Compound & Theory & Remark & Energy of side-by-side H$_{2}$O dissociation products with the DFT functional chosen for the trial [eV] \\
\hline
alpha-quartz-type GaAsO$_{4}$(01$\bar{1}$2) surface & r²SCAN & on (01−12), O next to Ga, H to O & -0.58 \\